Calculated properties

Q: What does r²SCAN give for Zr₃NiIrAuAl₃ in P-6, #174?
A: The reflectivity (450 nm) is 48 %, the reflectivity (550 nm) is 57 %, the reflectivity (633 nm) is 57 % and the reflectivity (650 nm) is 58 %.